DFT results

At the r2SCAN+rVV10 level, the (11-22) surface of ScZr2NbFe8 in P3m1 shows a surface energy γ of 2.63 J m-2. At the r2SCAN+rVV10 level, Ag2MgGeTe4 in I-42m shows a rigidity modulus of 13 GPa and an elastic modulus of 36 GPa. At the r2SCAN+DMFT on the frontier bands at 600 K level, MoLiO3 in R3c, no. 161 (bands: r2scan, kelvin: 600) shows an instantaneous local magnetic moment along one axis from DMFT on the frontier bands of 0.99 μ_B. At the r2SCAN+rVV10 level, Sn2Al2CuP5 in P-4, no. 81 shows a calculated bandgap of 0.79 eV. According to DFT-r2SCAN, Ru2Nd4O9 in P-4, no. 81 has a calculated density of 7.02 g/cm³ and a formation energy ΔEcp relative to the most competing phases of 101 meV atom⁻¹. At the DFT-PBEsol level, ThTe2 (thorium ditelluride) in Pnma, no. 62 shows a formation energy from the elements of -1.19 eV atom⁻¹. According to r2SCAN+rVV10, MoP2S2 in P3m1, no. 156 has a formation energy from the elements of -0.57 eV atom⁻¹. According to DFT-r2SCAN, MoAl3O6 in R-3, no. 148 has a formation energy from the elements of -2.93 eV atom⁻¹.